First-principles data

* cubic Y27CN26 in Fm-3m: r²SCANh ρ 5.82 g/cm3, energy relative to competing phases 29 meV atom⁻¹
* tetragonal Sc-Fe-Pd compound ScFePd6 in P4/mmm: DFT (r2SCAN) ρ 10.20 g/cm3, energy relative to competing phases 13 meV atom⁻¹, atomization energy per atom 4.66 eV/atom, DOS(EF) 0.58 per eV per atom
* rhombohedral gallium zirconium nitride Ga2Zr5N3 in R-3m: DFT (r2SCAN) ρ 6.94 g/cm3, energy relative to competing phases 66 meV atom⁻¹, atomization energy per atom 6.25 eV/atom, DOS(EF) 0.33 per eV per atom
* ThHf7O16 in Fm-3m: r²SCAN0 ρ 10.81 g/cm3, energy relative to competing phases 113 meV atom⁻¹
* Tl-2212 (Tl2212): DFT (r2SCAN) ρ 7.07 g/cm3, energy relative to competing phases 29 meV atom⁻¹, atomization energy per atom 4.40 eV/atom, DOS(EF) 0.08 per eV per atom; vs measured: density = 7.46 g/cm³ (2212, theoretical density of ideal crystal)
* tetragonal Mg-Ag-Ga compound Mg2Ag6Ga in P42/mnm: DFT (LDA) ρ 8.78 g/cm3, energy relative to competing phases -4 meV atom⁻¹, DOS(EF) 0.27 per eV per atom
* cubic In27P26N in F-43m: r²SCAN+rVV10 ρ 4.81 g/cm3, energy relative to competing phases 23 meV atom⁻¹, atomization energy per atom 3.45 eV/atom
* monoclinic tantalum sulfide TaS5 in P21/m: r²SCAN+rVV10 ρ 4.41 g/cm3, energy relative to competing phases 101 meV atom⁻¹, atomization energy per atom 4.50 eV/atom, DOS(EF) 0.27 per eV per atom
* tetragonal manganese indium oxide MnIn31O32 in I4mm: DFT (r2SCAN) ρ 5.91 g/cm3, energy relative to competing phases 15 meV atom⁻¹, atomization energy per atom 4.18 eV/atom
* monoclinic calcium selenite in P21/c: DFT (r2SCAN) ρ 3.91 g/cm3, energy relative to competing phases -84 meV atom⁻¹, atomization energy per atom 4.66 eV/atom
* rhombohedral platinum germanide PtGe64 in R-3m: DFT-PBEsol ρ 5.43 g/cm3, energy relative to competing phases 39 meV atom⁻¹, DOS(EF) 0.03 per eV per atom
* RuSbS in P21/c: r²SCAN+rVV10 ρ 7.70 g/cm3, energy relative to competing phases -36 meV atom⁻¹, atomization energy per atom 4.74 eV/atom; vs measured: density = 7.76 g/cm³ (arsenopyrite type, 298 K, X-ray density)
* hexagonal W-Ru compound WRu3 in P63/mmc: DFT (r2SCAN) ρ 14.40 g/cm3, energy relative to competing phases -3 meV atom⁻¹, atomization energy per atom 6.77 eV/atom, DOS(EF) 1.00 per eV per atom
* Ba2CdAs2 in Ibam: DFT (r2SCAN) ρ 5.42 g/cm3, energy relative to competing phases 37 meV atom⁻¹, atomization energy per atom 3.30 eV/atom
* monoclinic Na4MgGe2Se6 in C2: DFT (r2SCAN) ρ 3.89 g/cm3, energy relative to competing phases -8 meV atom⁻¹, atomization energy per atom 3.28 eV/atom
* rhombohedral Ho-Th compound Ho2Th in R-3m: r²SCAN+rVV10 ρ 10.16 g/cm3, energy relative to competing phases -6 meV atom⁻¹, DOS(EF) 1.03 per eV per atom